Computed values

With r²SCAN+rVV10, we obtain for La₃Sc₂Se₇ (C2/m) a free-carrier plasma frequency of 1.76 eV, a root-mean-square Fermi velocity of 4.67 ×10⁵ m/s, a figure of merit ρ0λ of 74.6 ×10⁻¹⁶ Ω m², a minimum unscreened plasma frequency of 0.67 eV, a plasma frequency along the direction where it is highest of 2.67 eV and a product of bulk resistivity and mean free path (ρ0λ) along the optimal axis of 33.7 ×10⁻¹⁶ Ω m².